DFT results

| crystal | space group | system | functional | result | observed |
|---|---|---|---|---|---|
| Cs3YTe3 | C2/m | - | DFT (r2SCAN) | density 3.81 g/cm3; ΔE vs. competing phases 30 meV per atom; E_coh 3.31 eV/atom | - |
| CdMg2Se3 | #119 | - | r²SCAN+rVV10 | density 4.11 g/cm3; ΔE vs. competing phases 18 meV per atom; E_coh 3.38 eV/atom | - |
| ZnIn2GeN4 | I-42m | - | r²SCAN+rVV10 | density 6.61 g/cm3; ΔE vs. competing phases 45 meV per atom; E_coh 3.99 eV/atom | - |
| GdCoIn5 | P4/mmm | - | DFT (r2SCAN) | density 8.45 g/cm3; ΔE vs. competing phases 2 meV per atom; E_coh 3.27 eV/atom; total density of states (TDOS) at EF 0.33 per eV per atom | - |
| CdY3N | #74 | - | DFT (r2SCAN) | density 5.85 g/cm3; ΔE vs. competing phases -57 meV per atom; E_coh 4.65 eV/atom; total density of states (TDOS) at EF 0.13 per eV per atom | - |
| CdInSbTe | R3m | - | r²SCAN+rVV10 | density 5.70 g/cm3; ΔE vs. competing phases 17 meV per atom; E_coh 2.66 eV/atom | - |
| Zn2GeS4 | #82 | - | DFT (r2SCAN) | density 3.81 g/cm3; ΔE vs. competing phases 19 meV per atom; E_coh 3.38 eV/atom | - |
| NbSi | Immm | - | DFT (r2SCAN) | density 6.03 g/cm3; ΔE vs. competing phases 126 meV per atom; E_coh 6.08 eV/atom; total density of states (TDOS) at EF 0.16 per eV per atom | - |
| orthorhombic CuSrO2 | - | - | DFT (r2SCAN) | density 5.34 g/cm3; ΔE vs. competing phases -10 meV per atom; E_coh 4.78 eV/atom | density 5.32 g/cm³ (single crystal, X-ray density) |
| Pb3RuCo2 | #51 | - | DFT (r2SCAN) | density 11.39 g/cm3; ΔE vs. competing phases 344 meV per atom; E_coh 3.69 eV/atom; total density of states (TDOS) at EF 0.69 per eV per atom | - |
| Mg36N | P-3m1 | no spin | DFT (r2SCAN) | density 1.82 g/cm3; E_coh 1.83 eV/atom; total density of states (TDOS) at EF 0.333 per eV per atom | - |
| Cu3SrSi2 | #191 | - | DFT (r2SCAN) | density 5.78 g/cm3; ΔE vs. competing phases 186 meV per atom; E_coh 3.95 eV/atom; total density of states (TDOS) at EF 0.36 per eV per atom | - |
| Ti15InO32 | #115 | - | r²SCANh | density 4.04 g/cm3; ΔE vs. competing phases 52 meV per atom | - |
| chalcopyrite zinc silicon arsenide | - | - | DFT (r2SCAN) | density 4.71 g/cm3; ΔE vs. competing phases -111 meV per atom | density 4.69 g/cm³ (chalcopyrite, pycnometric) |
| Ti3NiZn2 | P4/mmm | - | DFT (r2SCAN) | density 6.23 g/cm3; ΔE vs. competing phases 40 meV per atom; E_coh 3.88 eV/atom; total density of states (TDOS) at EF 0.43 per eV per atom | - |
| Ti8Sn | Cmcm | - | r²SCAN+rVV10 | density 5.26 g/cm3; ΔE vs. competing phases 26 meV per atom; E_coh 4.89 eV/atom; total density of states (TDOS) at EF 0.72 per eV per atom | - |